Simulation summary

## cubic ordered NbW0.5Mo0.5 in Fm-3m, #225
DFT-HSE06 results
second-order elastic constant C44: 46.91 GPa
Poisson's ratio (Hill): 0.371
polycrystalline longitudinal elastic wave velocity v_l: 5.381 km/s
v_t (polycrystal): 2.437 km/s
Debye temperature from elastic constants: 321.2 K

## MgZn2Se3 in P-3m1
DFT-PBEsol results
second-order elastic constant C44: 40.77 GPa
Poisson's ratio (Hill): 0.273
polycrystalline longitudinal elastic wave velocity v_l: 4.767 km/s
v_t (polycrystal): 2.663 km/s
Debye temperature from elastic constants: 330.8 K